DFT results

Task: estimate the r2SCAN meta-GGA result for AgSSeY (space group #160) (on the lattice of NaYSSe) (remark: without LO-TO splitting).
Answer: highest zone-center phonon 238 cm-1

Task: estimate the r2SCAN meta-GGA result for ClIO₂Y₂ (space group #99) (remark: without LO-TO splitting).
Answer: highest zone-center phonon 534 cm-1